* ScZr2In (space group I4/mmm): r2SCAN+rVV10 total magnetic moment per atom 0.00 μB per atom